Simulation summary

MgLiCuSnS4 (space group I-4), +1% biaxial strain in the (001) plane; hybrid DFT (HSE06); theoretical VBM–CBM gap: 2.26 eV
trigonal Mo₃IrRuAl₃ (space group #156); BLYP; theoretical VBM–CBM gap: 0.00 eV
trigonal Pd₂AgGa₂ (space group #164); DFT (LDA); E_f: -0.36 eV per atom
Ga3Al2P2Sb3 (space group R3m); hybrid DFT (HSE06); lowest zone-center optical phonon frequency (negative if imaginary): 38.78 cm-1